Computed values

V₃InC (space group Cmcm, orthorhombic) | r²SCAN | maximum spin moment within an atomic sphere 0.68 μ_B
K₄Pa₃NpO₁₂ (space group Im3̄m, cubic) | r²SCAN | maximum spin moment within an atomic sphere 1.84 μ_B